First-principles data

Compound & Symmetry & Theory & Remark & Enthalpy of mixing ΔH_mix from the Pm-3m end members YCu and ScCu [meV per atom] \\
\hline
Y3ScCu4 & Im-3m & PET-OMAD-S (machine-learned potential) & doubtful: the cell and its end members may not have kept one structure & 20.06 \\